bare, unpassivated (001) surface of the C54 polymorph of TiSi₂, C atom (bonded to 2 C and N; one of 2 alike) of intact adsorbed benzotriazole, coverage 0.64 per nm² | PBEsol ΔSCF on r2SCAN+rVV10 geometries (remark: not checked against measurements; the thin slab distorts; the surface is metastable, as it has a lower form) | core-level C 1s binding-energy shift (relative to C bonded to N and 2 C in gaseous benzotriazole, a mean over 2 such atoms, after adding the adsorbate-free surface's work function) -1.98 eV